Calculated properties

formula & space group & system & theory & remark & quadrupole coupling eQVzz/h of ¹⁷O [MHz] & net spin on the atom (in its Voronoi cell) [electrons] \\
\hline
quartz (silicon(IV) oxide) & P3$_{2}$21 & C at the Si position next to a Cu interstitial, charge 0, spin 1/2, about C2 symmetry, nucleus: O with 1 Si at 1.58 Å and 1 Cu at 1.78 Å, 1.78 Å from the atom with the most spin, mean of 2 alike & r2SCAN on HSE06 geometries & - & -3.56 & 0.085 \\
monoclinic HfO2 & P21/c & P on Hf's site, charge 0, spin 1/2, about C1 symmetry, nucleus: O with 3 Hf at 2.06 to 2.16 Å, 2.76 Å from the atom with the most spin & r2SCAN on HSE06 geometries & this charge is never the stable one & -0.99 & 0.030 \\